Computed values

crystal  case  functional  remark  result
layer of (100)-oriented o-Hf0.5Zr0.5O2 with an amorphous SiO2 underlayer  O vacancy (charge +2; 0.4 Å into the orthorhombic Hf0.5Zr0.5O2 from the interface; nearest its centre are O at 1.6 Å, Hf at 2.2 Å and Zr at 2.3 Å) in a stack  PBEsol on HSE06 geometries  atoms' shifts narrowly missed their lab check; one small model of the interface; the alloy is an ordered stand-in; atoms move off their sites  defect-induced initial-state O 1s CLS of a single atom at 1.6 Å from the centre of the defect 0.42 eV; defect-induced initial-state Hf 4f CLS of a single atom at 2.2 Å from the centre of the defect 0.93 eV; defect-induced initial-state Zr 3d CLS of a single atom at 2.3 Å from the centre of the defect 0.68 eV; defect-induced initial-state O 1s CLS of a single atom at 2.3 Å from the centre of the defect 0.68 eV; defect-induced initial-state O 1s CLS of a single atom at 2.4 Å from the centre of the defect 0.76 eV; defect-induced O 1s BE shift without final-state effects (one atom 2.9 Å from the defect center, lower signed value of the 2 site types there) 0.27 eV
gas-phase EI fragmentation pathway IrF2(OH) + e⁻ → [IrF2]⁺ + OH + 2e⁻  -  CCSD(T)//ωB97X-D3(BJ)  not checked against measurements  reaction threshold energy from thermochemistry at 0 K 13.13 eV
clean RuAl(110) slab  O atom (in O3Ru; bonded to Ru) of reacted RuO4 (split into O2Ru (on Al and Ru) and 2 × O (on Al and Ru)), areal coverage of 1.00 per square nanometer  RPBE ΔSCF on r2SCAN+rVV10 geometries  its lab check passed, but had no case like this; other products may be lower  O 1s core-level binding energy (CLBE, Fermi-level reference, aligned to one measured peak) 529.32 eV
V_O containing one H in a-Ga2O3  two H–Ga bonds (1.67 Å, 1.97 Å), first O neighbour of H at 2.50 Å, defect in the 0 charge state  r²SCAN  a learned potential made the glass  QB(H) -0.45 e
(NH2 + H)/Si(100)-(2×1) (one pair per dimer, all NH2 on one side of the row)  surface N atom (bonded to 2 H and Si, and to Si of the adsorbate; donating an H bond to N; level with the adsorbate-free surface's top heavy atom) beside intact adsorbed SiH2Cl2, areal coverage of 0.85 per square nanometer  r2SCAN on r2SCAN+rVV10 geometries  at best metastable, as a reacted form is lower  ground-state QTAIM charge of N -1.70 e; final-state Bader charge of N, including the core-hole charge -1.47 e
bare (0001) face of ruthenium  reaction Hf(NMe2)4 → C8H23HfN4* + H* (by C-H scission; Hf(NMe2)4 = tetrakis(dimethylamido)hafnium) at a full inhibitor layer of aniline (bound by aniline → C6H6N* + ½ H2; 1.9 per nm²), 10 Pa gas pressure, 1.57 nm² cell  transition-state theory on optB88-vdW//r2SCAN+rVV10  not checked against measurements; assumes that the H is carried off; with estimated vibrations  common logarithm of the net per-site reaction rate in s⁻¹ at 150 °C, competition from other reactions ignored 3.1; common logarithm of the net per-site reaction rate in s⁻¹ at 250 °C, competition from other reactions ignored 1.2; common logarithm of the net per-site reaction rate in s⁻¹ at 350 °C, competition from other reactions ignored 0.0
gaseous MoF2⁺  quartet, cation of: molybdenum difluoride  ωB97X-D3(BJ)  -  ZPE correction 0.106 eV
F adatom on mixed NH2/NH3-terminated GaN(0001), 3:1 NH2:NH3 on the top Ga atoms  coverage 0.95 per nm², reacted: HF (with H from the surface, unbound)  ωB97M-V//r2SCAN+rVV10  not checked against measurements; the slab has an unscreened polarization field; other products may be lower  reaction energy for chemisorption from the gas, with reaction at the surface (negative = exothermic) -1.84 eV